gaseous Zr(NMe2)3(SMe) (name: tris(dimethylamido)(methanethiolato)zirconium) was studied in ωB97X-D3(BJ), where its stockholder (Hirshfeld) charge on Zr equals 0.60 e, its q_min (Hirshfeld, one NMe2 ligand) equals -0.13 e, its max q_Hirshfeld(NMe2 ligand) equals -0.10 e and its net Hirshfeld charge on the coordinated SCH₃ group equals -0.24 e.
Within ωB97X-D3(BJ), gaseous Zr(SiH3)(NMe2)3⁺ (doublet, cation of: tris(dimethylamido)(silyl)zirconium) is found to have a stockholder (Hirshfeld) charge on Zr of 0.69 e, a Hirshfeld charge of the silyl group of 0.10 e, a Hirshfeld charge per dimethylamido ligand of 0.07 e, a Zr Hirshfeld spin population of 0.20, a Hirshfeld ρ_spin(SiH₃) of 0.36 and a spin population per NMe2 group (Hirshfeld) of 0.15.